DFT results

* a-InGaZnO4 (low density, 5.53 g/cc), Ga atom (bonded to 4 O; 2.52 Å from the defect) at an O vacancy holding two H (charge 0; as two H on metals; the missing O was bonded to 1 In and 2 Ga; nearest metals Ga at 1.6 Å, In at 2.2 Å, Ga at 2.5 Å, Zn at 2.9 Å and Ga at 3.6 Å): HSE06 on r2SCAN geometries (remark: such values missed their lab check; a learned potential made the glass) ⁷¹Ga quadrupolar coupling constant C_Q 18.7 MHz